Simulation summary

Within DFT (r2SCAN), SrMgIr2Si (P4/nmm) is found to have a reflectivity at 450 nm of 49 %, a reflectivity at 550 nm of 54 %, a reflectivity at 633 nm of 53 % and a reflectivity at 650 nm of 52 %.
Rh5Ge3 (Pbam) was studied in DFT (r2SCAN), where its reflectivity at 450 nm equals 53 %, its reflectivity at 550 nm equals 56 %, its reflectivity at 633 nm equals 58 % and its reflectivity at 650 nm equals 58 %.
MgPd2Ga2 (C2/c) was studied in DFT (r2SCAN), where its reflectivity at 450 nm equals 51 %, its reflectivity at 550 nm equals 57 %, its reflectivity at 633 nm equals 61 % and its reflectivity at 650 nm equals 62 %.
NaYbP2S6 (P-1) was studied in DFT (r2SCAN), where its reflectivity at 450 nm equals 18 %, its reflectivity at 550 nm equals 16 %, its reflectivity at 633 nm equals 15 % and its reflectivity at 650 nm equals 15 %.
CrCo2Ni9 (P4/mmm) was studied in DFT (r2SCAN), where its reflectivity at 450 nm equals 64 %, its reflectivity at 550 nm equals 66 %, its reflectivity at 633 nm equals 68 % and its reflectivity at 650 nm equals 68 %.
C20H20F6O4PS12 (P-1) was studied in r2SCAN+rVV10, where its reflectivity at 450 nm equals 13 %, its reflectivity at 550 nm equals 11 %, its reflectivity at 633 nm equals 9 % and its reflectivity at 650 nm equals 8 %.
Within r2SCAN+rVV10, Y2S (P-3m1) is found to have a reflectivity at 450 nm of 41 %, a reflectivity at 550 nm of 45 %, a reflectivity at 633 nm of 53 % and a reflectivity at 650 nm of 53 %.
Ta5Si3N (P63/mcm) was studied in DFT (r2SCAN), where its reflectivity at 450 nm equals 45 %, its reflectivity at 550 nm equals 54 %, its reflectivity at 633 nm equals 59 % and its reflectivity at 650 nm equals 59 %.